DFT results

sapphire (Al2O3), silicon-germanium pair (Si_Al–Ge_Al), charge +1, spin 1/2, about C1 symmetry, nucleus: O with 3 Al at 1.85 to 1.95 Å and 1 Ge at 2.14 Å, 2.14 Å from the atom with the most spin by r2SCAN on HSE06 geometries (remark: this charge is never the stable one) → quadrupolar coupling constant χ of oxygen-17 2.08 MHz, integrated spin magnetization in the atom's Voronoi volume 0.072 electrons
monoclinic ZrO2, tantalum-calcium pair (Ta_Zr–Ca_Zr), charge -2, spin 1/2, about C1 symmetry, nucleus: O with 1 Zr at 1.98 Å, 1 Ta at 2.00 Å and 1 Ca at 2.35 Å, 2.0 Å from the atom with the most spin by DFT-HSE06 (remark: the sign means little, as η is near 1) → quadrupolar coupling constant χ of oxygen-17 -1.76 MHz, quadrupolar asymmetry parameter ηQ 0.94
monoclinic HfO2, oxygen-niobium pair (O_i–Nb_Hf), charge 0, spin 1/2, about C1 symmetry, nucleus: O with 1 O at 2.03 Å and 3 Hf at 2.08 to 2.20 Å, 2.03 Å from the atom with the most spin by r2SCAN on HSE06 geometries (remark: this charge is never the stable one) → quadrupolar coupling constant χ of oxygen-17 -4.01 MHz, integrated spin magnetization in the atom's Voronoi volume 0.386 electrons
zircon-type HfSiO4, silicon-boron pair (Si_Hf–B_Si), charge 0, spin 1/2, about C1 symmetry, nucleus: O with 1 Si at 1.68 Å and 1 Hf at 2.49 Å, with the most spin by DFT-HSE06 (remark: a lower, rearranged state exists; the sign means little, as η is near 1) → quadrupolar coupling constant χ of oxygen-17 11.3 MHz, quadrupolar asymmetry parameter ηQ 0.91
quartz (SiO2) (space group P3221), sulfur-magnesium pair (S_O–Mg_Si), charge +1, spin 1/2, about C1 symmetry, nucleus: O with 2 Si at 1.61 to 1.64 Å, 3.01 Å from the atom with the most spin by r2SCAN on HSE06 geometries (remark: this charge is never the stable one) → quadrupolar coupling constant χ of oxygen-17 -5.58 MHz, integrated spin magnetization in the atom's Voronoi volume 0.016 electrons
ordered Hf0.5Zr0.5O2 (space group Pc), cobalt dopant on a hafnium site (Co_Hf), polar orthorhombic phase, Hf and Zr in alternate (001) planes, charge +1, spin 1, about C1 symmetry, nucleus: O with 1 Co at 1.94 Å, 1 Hf at 2.07 Å and 1 Zr at 2.20 Å, 1.94 Å from the atom with the most spin by r2SCAN on HSE06 geometries (remark: a lower, rearranged state exists; the ground state is unsure) → quadrupolar coupling constant χ of oxygen-17 -6.20 MHz, integrated spin magnetization in the atom's Voronoi volume 0.054 electrons
α-quartz GeO2 (space group P3121), hydrogen-fluorine pair (H_i–F_O), charge +1, spin 1/2, about C1 symmetry, nucleus: O with 2 Ge at 1.77 to 1.78 Å, 2.42 Å from the atom with the most spin by PBEsol on HSE06 geometries (remark: this charge is never the stable one; the sign means little, as η is near 1) → quadrupolar coupling constant χ of oxygen-17 6.53 MHz
bixbyite Y2O3, calcium-aluminum pair (Ca_Y–Al_Y), charge 0, spin 1/2, on the Y site with 6 O at a mean 2.28 Å and the Y site with 6 O at a mean 2.28 Å, about C1 symmetry, nucleus: O with 2 Y at 2.22 to 2.28 Å and 1 Ca at 2.37 Å, with the most spin by r2SCAN on HSE06 geometries (remark: a lower, rearranged state exists) → quadrupolar coupling constant χ of oxygen-17 -13.3 MHz, integrated spin magnetization in the atom's Voronoi volume 0.743 electrons
monoclinic Ga2O3, indium-calcium pair (In_Ga–Ca_Ga), charge 0, spin 1/2, on the Ga site with 6 O at a mean 2.00 Å and the Ga site with 6 O at a mean 2.00 Å, about C1 symmetry, nucleus: O with 3 Ga at 1.84 to 1.97 Å, 2.79 Å from the atom with the most spin by r2SCAN on HSE06 geometries → quadrupolar coupling constant χ of oxygen-17 3.49 MHz, integrated spin magnetization in the atom's Voronoi volume 0.097 electrons
ZrSiO4 (space group I41/amd), hydrogen-fluorine pair (H_i–F_O), charge +1, spin 1/2, about C1 symmetry, nucleus: O with 1 Si at 1.61 Å and 2 Zr at 2.12 to 2.20 Å, 2.12 Å from the atom with the most spin by r2SCAN on HSE06 geometries (remark: this charge is never the stable one) → quadrupolar coupling constant χ of oxygen-17 2.59 MHz, integrated spin magnetization in the atom's Voronoi volume 0.040 electrons